Relaxed structures from a DFT study of interstitial H at the 90° Shockley partial in Si (Fd-3m)

They can include metastable forms and reference structures, such as a clean host or a free molecule. Learned potentials proposed many of the starting structures, and made any amorphous part.

The defect in the dipole's cell (HSi576, charge -1), relaxed in r2SCAN:
577
Lattice="18.8433 -18.9121 -0.0004 21.0148 18.9121 -0.0003 0 0 15.3992" pbc="T T T"
Si 16.475 -12.981 0.026
Si 23.088 -12.994 0.042
Si 18.686 -12.197 0.028
Si 25.259 -12.158 0.039
Si 11.935 -9.845 0.021
Si 7.474 -6.662 0.045
Si 9.703 -5.79 0.042
Si 35.396 2.769 0.046
Si 30.761 3.394 0.026
Si 30.734 5.803 0.025
Si 26.25 6.636 0
Si 32.965 6.671 0.029
Si 26.265 9.028 0.017
Si 28.497 9.852 0.027
Si 15.163 12.185 0.011
Si 21.754 12.206 0.025
Si 17.345 12.999 0.015
Si 23.97 12.99 0.041
Si 17.251 15.348 0.046
Si 21.015 -16.155 0.08
Si 16.585 -15.34 0.052
Si 9.691 -3.374 0.064
Si 31.801 -2.902 0.064
Si 5.069 -2.754 0.096
Si 38.014 -0.39 0.095
Si 35.788 0.418 0.091
Si 8.649 2.899 0.127
Si 4.346 3.565 0.092
Si 23.873 15.351 0.072
Si 19.43 16.156 0.058
Si 4.746 -0.397 0.24
Si 2.493 0.399 0.152
Si 31.401 -0.617 0.393
Si 9.088 0.62 0.528
Si 11.352 0.631 1.428
Si 29.225 -0.611 1.514
Si 15.727 -0.394 1.7
Si 26.433 -3.567 1.845
Si 13.142 -3.472 1.825
Si 19.889 -3.542 1.843
Si 28.654 -2.866 1.833
Si 15.44 -2.739 1.826
Si 22.125 -2.745 1.846
Si 22.412 -0.395 1.8
Si 17.984 0.398 1.772
Si 24.688 0.374 1.78
Si 18.283 2.747 1.824
Si 11.775 2.912 1.787
Si 20.523 3.548 1.846
Si 13.988 3.602 1.807
Si 14.052 5.941 1.848
Si 15.348 -12.19 1.947
Si 15.307 -9.824 1.92
Si 21.952 -9.842 1.923
Si 28.521 -9.787 1.879
Si 10.82 -9.023 1.949
Si 17.535 -9.047 1.914
Si 24.148 -9.033 1.917
Si 30.73 -6.752 1.887
Si 17.558 -6.686 1.879
Si 24.167 -6.689 1.886
Si 32.918 -5.959 1.946
Si 13.082 -5.852 1.877
Si 19.788 -5.901 1.878
Si 26.375 -5.909 1.869
Si 25.022 2.715 1.878
Si 27.363 3.385 1.911
Si 27.377 5.796 1.924
Si 20.633 5.908 1.875
Si 29.62 6.629 1.949
Si 16.257 6.712 1.866
Si 22.871 6.691 1.892
Si 9.688 6.807 1.868
Si 29.614 9.032 1.949
Si 16.278 9.057 1.899
Si 22.901 9.055 1.92
Si 11.9 9.837 1.881
Si 25.135 9.833 1.935
Si 18.477 9.856 1.91
Si 18.44 12.21 1.941
Si 17.711 -16.14 1.99
Si 19.906 -15.348 1.998
Si 13.129 -12.987 1.954
Si 19.796 -12.992 1.961
Si 21.992 -12.196 1.961
Si 10.826 -6.62 1.955
Si 6.318 -5.893 1.976
Si 32.859 -3.626 1.997
Si 6.244 -3.52 2.011
Si 35.008 -2.763 1.976
Si 8.463 -2.652 2.024
Si 34.81 -0.396 2.034
Si 39.053 0.413 2.038
Si 32.04 2.709 1.951
Si 5.442 2.767 2.029
Si 34.243 3.56 1.965
Si 7.569 3.663 2.039
Si 7.511 5.995 1.972
Si 25.108 12.207 1.962
Si 20.64 13 1.953
Si 20.54 15.356 1.985
Si 22.738 16.147 2.002
Si 1.435 -0.401 2.072
Si 32.618 0.394 2.082
Si 5.807 0.418 2.194
Si 8.085 -0.313 2.385
Si 12.365 -0.304 3.423
Si 14.655 0.408 3.599
Si 12.019 -2.647 3.742
Si 19.063 -0.398 3.698
Si 29.317 0.318 3.748
Si 21.314 0.405 3.716
Si 14.995 2.752 3.723
Si 10.773 3.761 3.737
Si 18.636 -9.847 3.846
Si 25.232 -9.815 3.848
Si 20.847 -9.062 3.843
Si 14.187 -9.027 3.843
Si 27.428 -9.028 3.806
Si 14.203 -6.653 3.807
Si 20.862 -6.711 3.81
Si 27.431 -6.702 3.801
Si 29.642 -5.981 3.806
Si 16.453 -5.894 3.8
Si 23.071 -5.927 3.809
Si 29.635 -3.659 3.803
Si 23.142 -3.587 3.781
Si 16.546 -3.534 3.757
Si 25.35 -2.843 3.78
Si 18.804 -2.749 3.763
Si 25.547 -0.529 3.753
H 27.02 -0.247 3.791
Si 28.652 2.633 3.811
Si 21.615 2.754 3.766
Si 17.218 3.544 3.751
Si 23.886 3.53 3.78
Si 17.323 5.902 3.787
Si 23.983 5.894 3.81
Si 10.78 6.066 3.779
Si 26.244 6.648 3.824
Si 12.997 6.749 3.777
Si 19.541 6.699 3.802
Si 12.999 9.07 3.799
Si 19.571 9.058 3.832
Si 15.196 9.847 3.828
Si 21.788 9.846 3.846
Si 21.016 -16.152 3.934
Si 16.576 -15.344 3.911
Si 16.47 -12.985 3.881
Si 23.09 -12.99 3.893
Si 18.68 -12.204 3.881
Si 25.261 -12.151 3.89
Si 11.955 -9.818 3.873
Si 7.475 -6.662 3.895
Si 9.704 -5.791 3.893
Si 9.691 -3.374 3.914
Si 5.069 -2.754 3.948
Si 31.759 -2.763 3.884
Si 35.385 2.77 3.912
Si 30.871 3.486 3.881
Si 4.347 3.568 3.944
Si 30.793 5.864 3.873
Si 33.006 6.711 3.881
Si 26.264 9.036 3.853
Si 28.498 9.851 3.876
Si 15.163 12.183 3.865
Si 21.754 12.207 3.876
Si 17.342 13.006 3.869
Si 23.971 12.99 3.89
Si 17.249 15.359 3.906
Si 23.873 15.351 3.924
Si 19.429 16.161 3.915
Si 31.575 -0.381 3.99
Si 38.006 -0.386 3.972
Si 2.492 0.401 4.014
Si 35.775 0.42 3.989
Si 8.648 2.898 3.977
Si 4.744 -0.397 4.095
Si 9.088 0.619 4.378
Si 11.354 0.631 5.277
Si 15.732 -0.394 5.548
Si 17.991 0.396 5.618
Si 11.776 2.912 5.635
Si 28.52 -9.79 5.726
Si 30.729 -6.764 5.724
Si 17.552 -6.691 5.732
Si 24.154 -6.702 5.741
Si 13.082 -5.853 5.728
Si 19.78 -5.906 5.731
Si 26.359 -5.928 5.73
Si 26.408 -3.593 5.721
Si 13.143 -3.472 5.676
Si 19.877 -3.547 5.698
Si 28.619 -2.885 5.748
Si 15.441 -2.74 5.676
Si 22.107 -2.749 5.703
Si 22.331 -0.393 5.661
Si 24.565 0.391 5.659
Si 18.285 2.745 5.672
Si 24.996 2.722 5.689
Si 27.336 3.41 5.685
Si 20.525 3.546 5.691
Si 13.99 3.601 5.655
Si 27.365 5.811 5.728
Si 14.053 5.94 5.696
Si 20.635 5.906 5.722
Si 16.258 6.712 5.716
Si 22.872 6.69 5.735
Si 9.687 6.805 5.715
Si 16.277 9.058 5.749
Si 11.902 9.828 5.72
Si 17.706 -16.143 5.846
Si 13.117 -13.004 5.814
Si 19.792 -12.996 5.813
Si 15.337 -12.2 5.804
Si 21.988 -12.202 5.813
Si 15.301 -9.832 5.773
Si 21.945 -9.849 5.774
Si 17.529 -9.053 5.768
Si 10.818 -9.026 5.801
Si 24.14 -9.043 5.771
Si 10.826 -6.622 5.806
Si 6.319 -5.893 5.825
Si 32.9 -5.928 5.773
Si 32.827 -3.583 5.801
Si 34.984 -2.745 5.827
Si 32.008 2.688 5.84
Si 34.217 3.54 5.839
Si 7.51 5.994 5.821
Si 29.615 6.623 5.789
Si 29.614 9.027 5.801
Si 22.901 9.054 5.766
Si 25.136 9.833 5.779
Si 18.477 9.857 5.76
Si 18.438 12.212 5.792
Si 25.109 12.206 5.81
Si 20.639 13 5.804
Si 20.537 15.357 5.838
Si 19.901 -15.352 5.852
Si 6.245 -3.52 5.862
Si 8.464 -2.652 5.875
Si 29.1 -0.611 5.941
Si 1.427 -0.403 5.933
Si 34.691 -0.386 5.906
Si 39.041 0.41 5.912
Si 5.442 2.766 5.88
Si 7.569 3.662 5.889
Si 22.736 16.146 5.855
Si 32.435 0.344 6.021
Si 5.808 0.418 6.047
Si 8.087 -0.313 6.236
Si 12.37 -0.303 7.272
Si 14.661 0.408 7.449
Si 16.536 -3.542 7.611
Si 23.164 -3.547 7.636
Si 18.793 -2.755 7.619
Si 25.377 -2.762 7.637
Si 12.02 -2.646 7.592
Si 19.041 -0.401 7.562
Si 25.57 -0.41 7.592
Si 27.777 0.344 7.569
Si 21.281 0.406 7.589
Si 14.997 2.752 7.572
Si 21.612 2.754 7.613
Si 17.22 3.542 7.6
Si 23.885 3.534 7.619
Si 10.776 3.762 7.586
Si 17.325 5.9 7.636
Si 10.782 6.068 7.627
Si 13 6.749 7.624
Si 12.999 9.071 7.645
Si 16.465 -12.991 7.734
Si 23.084 -12.999 7.744
Si 18.677 -12.205 7.733
Si 25.255 -12.165 7.741
Si 11.928 -9.858 7.724
Si 18.637 -9.846 7.698
Si 25.22 -9.834 7.699
Si 14.166 -9.053 7.694
Si 20.849 -9.055 7.694
Si 27.415 -9.06 7.657
Si 7.475 -6.663 7.745
Si 14.19 -6.671 7.658
Si 20.869 -6.699 7.662
Si 27.409 -6.745 7.653
Si 29.628 -6.079 7.659
Si 16.442 -5.905 7.652
Si 23.079 -5.9 7.661
Si 9.704 -5.79 7.743
Si 29.62 -3.787 7.653
Si 31.725 -2.845 7.73
Si 28.363 2.649 7.667
Si 30.72 3.359 7.732
Si 30.716 5.778 7.724
Si 23.981 5.897 7.655
Si 26.243 6.647 7.659
Si 19.542 6.698 7.65
Si 32.95 6.653 7.732
Si 26.263 9.034 7.695
Si 19.571 9.057 7.68
Si 21.789 9.844 7.694
Si 28.497 9.85 7.725
Si 15.19 9.864 7.67
Si 15.149 12.206 7.699
Si 21.754 12.205 7.725
Si 17.334 13.011 7.717
Si 23.971 12.989 7.738
Si 21.012 -16.158 7.785
Si 16.568 -15.35 7.766
Si 9.693 -3.374 7.764
Si 5.069 -2.755 7.798
Si 31.104 -0.575 7.792
Si 37.953 -0.393 7.83
Si 35.377 2.758 7.77
Si 8.65 2.899 7.826
Si 4.343 3.562 7.795
Si 17.232 15.363 7.751
Si 23.874 15.35 7.774
Si 19.415 16.16 7.764
Si 4.744 -0.398 7.947
Si 2.489 0.396 7.869
Si 35.699 0.401 7.854
Si 9.094 0.62 8.226
Si 11.359 0.632 9.125
Si 28.952 -0.578 9.322
Si 15.727 -0.394 9.405
Si 13.141 -3.474 9.527
Si 28.604 -2.883 9.534
Si 15.438 -2.741 9.529
Si 22.33 -0.388 9.525
Si 17.983 0.397 9.482
Si 24.559 0.41 9.522
Si 18.285 2.746 9.524
Si 11.778 2.914 9.485
Si 20.526 3.547 9.543
Si 13.993 3.602 9.505
Si 14.054 5.941 9.545
Si 21.942 -9.852 9.624
Si 15.29 -9.847 9.622
Si 28.52 -9.8 9.577
Si 17.52 -9.061 9.617
Si 10.813 -9.031 9.65
Si 24.135 -9.047 9.619
Si 30.735 -6.797 9.581
Si 17.548 -6.698 9.582
Si 24.148 -6.706 9.589
Si 13.079 -5.855 9.579
Si 19.778 -5.907 9.582
Si 26.349 -5.937 9.573
Si 32.896 -5.938 9.627
Si 26.406 -3.603 9.556
Si 19.876 -3.548 9.551
Si 22.106 -2.743 9.557
Si 24.953 2.747 9.563
Si 27.255 3.493 9.58
Si 20.635 5.906 9.573
Si 27.334 5.864 9.605
Si 29.599 6.617 9.645
Si 16.259 6.714 9.562
Si 22.872 6.69 9.585
Si 9.688 6.797 9.566
Si 16.276 9.062 9.589
Si 22.901 9.054 9.615
Si 11.905 9.803 9.578
Si 25.136 9.831 9.626
Si 18.477 9.856 9.608
Si 18.435 12.211 9.637
Si 17.703 -16.148 9.695
Si 19.898 -15.355 9.702
Si 13.088 -13.037 9.659
Si 19.79 -13 9.663
Si 15.314 -12.22 9.651
Si 21.985 -12.205 9.662
Si 10.824 -6.625 9.656
Si 6.319 -5.894 9.674
Si 32.822 -3.595 9.657
Si 6.247 -3.521 9.71
Si 8.465 -2.652 9.723
Si 34.97 -2.741 9.675
Si 31.938 2.628 9.667
Si 5.445 2.764 9.729
Si 34.164 3.5 9.676
Si 7.571 3.659 9.739
Si 7.511 5.99 9.671
Si 29.61 9.023 9.651
Si 25.11 12.204 9.657
Si 20.637 12.998 9.652
Si 20.533 15.355 9.684
Si 22.733 16.142 9.704
Si 1.413 -0.408 9.782
Si 34.55 -0.399 9.756
Si 32.19 0.246 9.771
Si 39.018 0.401 9.756
Si 5.816 0.417 9.893
Si 8.092 -0.313 10.083
Si 12.366 -0.302 11.123
Si 27.929 0.304 11.255
Si 14.655 0.41 11.302
Si 12.018 -2.645 11.442
Si 19.049 -0.399 11.421
Si 25.666 -0.396 11.402
Si 14.998 2.755 11.425
Si 10.775 3.759 11.437
Si 18.635 -9.847 11.546
Si 25.224 -9.83 11.547
Si 14.165 -9.053 11.542
Si 20.849 -9.054 11.543
Si 27.419 -9.055 11.505
Si 14.191 -6.672 11.507
Si 20.873 -6.696 11.511
Si 27.415 -6.738 11.495
Si 29.631 -6.056 11.489
Si 16.443 -5.905 11.502
Si 23.085 -5.894 11.509
Si 29.625 -3.754 11.457
Si 16.538 -3.542 11.461
Si 23.181 -3.539 11.482
Si 18.795 -2.753 11.471
Si 25.397 -2.747 11.47
Si 21.293 0.409 11.455
Si 28.375 2.639 11.484
Si 21.6 2.758 11.476
Si 17.223 3.546 11.452
Si 23.863 3.547 11.491
Si 17.324 5.904 11.486
Si 23.971 5.908 11.517
Si 10.782 6.064 11.479
Si 13.001 6.741 11.479
Si 19.544 6.697 11.502
Si 26.225 6.677 11.532
Si 13.002 9.059 11.502
Si 19.572 9.056 11.53
Si 21.79 9.841 11.546
Si 15.194 9.85 11.518
Si 15.156 12.188 11.543
Si 21.019 -16.157 11.63
Si 16.556 -15.356 11.607
Si 16.457 -12.996 11.579
Si 23.088 -12.996 11.592
Si 18.672 -12.207 11.58
Si 25.258 -12.162 11.589
Si 11.927 -9.858 11.572
Si 7.475 -6.662 11.595
Si 9.703 -5.79 11.592
Si 9.692 -3.374 11.613
Si 31.75 -2.872 11.615
Si 5.07 -2.757 11.645
Si 35.358 2.749 11.605
Si 30.724 3.355 11.575
Si 4.348 3.564 11.642
Si 30.718 5.776 11.576
Si 32.948 6.653 11.579
Si 26.255 9.053 11.558
Si 28.495 9.851 11.576
Si 21.755 12.202 11.573
Si 17.335 13.008 11.564
Si 23.973 12.982 11.589
Si 23.876 15.344 11.621
Si 17.232 15.361 11.592
Si 19.414 16.158 11.61
Si 37.922 -0.398 11.67
Si 2.502 0.398 11.703
Si 35.645 0.388 11.676
Si 8.649 2.897 11.676
Si 4.751 -0.399 11.789
Si 31.254 -0.591 11.886
Si 9.091 0.619 12.077
Si 29.05 -0.613 13.049
Si 11.354 0.632 12.977
Si 15.726 -0.393 13.255
Si 17.982 0.399 13.333
Si 11.777 2.913 13.336
Si 28.52 -9.797 13.427
Si 30.731 -6.78 13.422
Si 17.553 -6.693 13.431
Si 24.161 -6.695 13.435
Si 13.079 -5.854 13.427
Si 19.784 -5.902 13.431
Si 26.365 -5.925 13.417
Si 26.429 -3.587 13.391
Si 13.14 -3.473 13.376
Si 19.887 -3.543 13.399
Si 28.646 -2.9 13.371
Si 15.437 -2.74 13.377
Si 22.12 -2.739 13.403
Si 22.388 -0.388 13.369
Si 24.647 0.401 13.353
Si 18.285 2.748 13.38
Si 24.974 2.745 13.41
Si 20.526 3.548 13.407
Si 27.278 3.479 13.415
Si 13.991 3.602 13.358
Si 14.053 5.941 13.401
Si 20.634 5.907 13.43
Si 27.343 5.855 13.45
Si 16.258 6.715 13.414
Si 22.872 6.69 13.45
Si 9.688 6.8 13.417
Si 16.276 9.062 13.444
Si 11.902 9.816 13.424
Si 17.711 -16.144 13.532
Si 19.905 -15.351 13.544
Si 13.098 -13.02 13.506
Si 19.795 -12.995 13.508
Si 15.324 -12.211 13.499
Si 21.99 -12.199 13.509
Si 15.295 -9.84 13.47
Si 21.949 -9.845 13.472
Si 17.525 -9.056 13.465
Si 10.814 -9.028 13.498
Si 24.143 -9.039 13.467
Si 10.824 -6.623 13.504
Si 32.913 -5.975 13.481
Si 6.318 -5.893 13.525
Si 32.855 -3.646 13.516
Si 34.989 -2.76 13.531
Si 31.967 2.654 13.523
Si 34.19 3.52 13.522
Si 7.511 5.991 13.52
Si 29.603 6.623 13.493
Si 29.611 9.028 13.5
Si 22.901 9.054 13.473
Si 25.136 9.83 13.493
Si 18.478 9.855 13.456
Si 18.438 12.208 13.483
Si 25.109 12.203 13.516
Si 20.64 12.997 13.499
Si 20.537 15.352 13.528
Si 22.737 16.142 13.547
Si 6.245 -3.521 13.56
Si 8.464 -2.652 13.573
Si 1.432 -0.406 13.609
Si 34.619 -0.411 13.645
Si 39.048 0.408 13.566
Si 5.444 2.765 13.578
Si 7.57 3.66 13.589
Si 5.812 0.417 13.742
Si 32.321 0.3 13.762
Si 8.088 -0.314 13.934
Si 12.362 -0.304 14.973
Si 28.096 0.309 15.092
Si 25.78 -0.403 15.232
Si 14.651 0.409 15.15
Si 27.424 -6.725 15.345
Si 29.641 -6.04 15.341
Si 16.446 -5.901 15.349
Si 29.65 -3.734 15.322
Si 16.541 -3.538 15.308
Si 23.198 -3.531 15.325
Si 18.799 -2.751 15.316
Si 25.422 -2.742 15.309
Si 12.017 -2.646 15.291
Si 19.064 -0.399 15.263
Si 21.317 0.403 15.289
Si 28.429 2.653 15.319
Si 14.994 2.752 15.275
Si 21.623 2.753 15.33
Si 17.216 3.546 15.302
Si 10.774 3.762 15.287
Si 17.322 5.904 15.337
Si 10.781 6.067 15.331
Si 12.997 6.753 15.33
Si 18.645 -9.838 15.394
Si 25.228 -9.824 15.396
Si 14.172 -9.045 15.391
Si 20.858 -9.046 15.392
Si 27.423 -9.045 15.355
Si 14.194 -6.665 15.356
Si 20.884 -6.689 15.359
Si 23.098 -5.887 15.356
Si 23.899 3.528 15.354
Si 23.985 5.893 15.372
Si 19.539 6.701 15.353
Si 12.997 9.076 15.355
Si 19.57 9.059 15.381
Si 15.195 9.849 15.376
Si 21.788 9.846 15.397
